DFT results

A-type Y2O3 (P-3m1), F substituting for O (6-fold site), under +1% of biaxial strain in the (0001) plane, 1 in 18 by DFT (PBE) -> calculated widest gap near the Fermi level 3.788 eV, calculated gap between filled and empty levels 0.000 eV [measured: undoped Y2O3 (Ia-3): band gap 5.6 eV (approximate)]
HfSn3O8 (C222), N on the O site (site 3 of 3), 12.5% N substitution by r²SCAN+rVV10 -> net spin moment of the cell 1 μB, largest spin moment on one atom 0.628 μB
Al3PAs2 (Cm), neutral Al-site vacancy (site 4 of 6), supercell of 36 atoms by DFT (PBE) (remark: doubtful: the moment doesn't fit the electron count, so bands are partly filled on this k-mesh) -> net spin moment of the cell 0.781 μB, largest spin moment on one atom 0.116 μB
ScTaReZn (F-43m), neutral antisite Zn on the Sc sublattice, supercell of 32 atoms by DFT (PBEsol) -> density of states within about 0.4 eV of the Fermi level 0.589 states/eV per atom
aluminium arsenide (AlAs), (110) face, 18.1 Å slab by r2SCAN meta-GGA -> electron affinity 4.38 eV [measured: AlAs (F-43m): electron affinity 3.5 eV (300 K)]
ordered HgSe0.5Te0.5(11-20) surface (P3m1), 8.9 Å slab by DFT-LDA -> ionization potential 5.36 eV
NbW3Ti2C6(010) surface (C2/m), 4.6 Å slab by DFT (PBEsol) -> calculated band gap 0.00 eV
rubidium auride (RbAu) (Pm-3m), (110) face, 11.9 Å slab by TPSS (remark: doubtful: it includes the strain energy of another functional's geometry) -> surface energy 0.14 J/m²
In2Ga2AsSb3 (P1), neutral Ga-site vacancy (next to 4 Sb), 32-atom supercell, referenced to the pure elements by MACE-MPA-0 (machine-learned potential) -> formation energy 1.23 eV
PbSnSSe(11-20) surface (R3m), 4.2 Å slab by HSEsol -> calculated band gap 1.89 eV
TaTiB2 (R-3m) by DFT (PBE) -> volume 11.9 Å³ per atom
PbCd2SeTe2 (Cm) by LAK -> mean electron effective mass 0.43 electron masses
RuIr (P4/mmm), neutral H interstitial, Ir-rich case, periodic cell with 32 atoms by DFT (PBEsol) -> formation energy 0.28 eV
ScCu3 (I4/mmm) by DFT (PBEsol) -> density of states within about 0.2 eV of the Fermi level 0.478 states/eV per atom, mean Fermi velocity 4.961 10⁵ m/s
ordered AgCl0.6Br0.4(100) surface (Immm), 5.9 Å slab by DFT (PBEsol) -> mean distance to the nearest neighbour 2.680 Å, distance between the film's outermost nuclei 4.138 Å, shortest distance between two atoms 2.607 Å
Cu2InAlO4 (C2/m), (010) surface, 7.6 Å film by DFT (PBEsol) -> calculated band gap 0.28 eV
InGaAlP3(11-20) surface (P3m1), 4.0 Å slab by DFT (PBEsol) -> electron affinity 3.77 eV
WS2 (P63/mmc), sheet, 2 layers by vdW-DF -> cleavage energy 0.32 J/m²
LaNi4Ga (P-6m2) by DFT (PBEsol) -> lattice constant a 5.111 Å, lattice constant c 3.827 Å, density 8.507 g/cm³, mean distance to the nearest neighbour 2.497 Å, mean distance from Ga to its 6 nearest neighbours 2.433 Å
CdCuGe(010) surface (Ima2), 9.5 Å slab by DFT (PBE) -> density of states within about 0.2 eV of the Fermi level 0.388 states/eV per atom
Pb2HfTiO6 (I4/m) by SevenNet-0 (machine-learned potential) -> highest zone-centre vibration of the computed cell 773.0 cm⁻¹
TiTaO4(110) surface (I4_1md), 4.8 Å slab by DFT (PBE) -> net magnetic moment 0.17 μB per atom
ordered Sn0.5Si0.5O2(010) surface (Cmmm), 9.7 Å slab by LAK -> calculated smallest direct gap 2.192 eV
yttrium orthocobaltite (YCoO3) (R-3c) by DFT (PBEsol) -> formation energy -2.38 eV per atom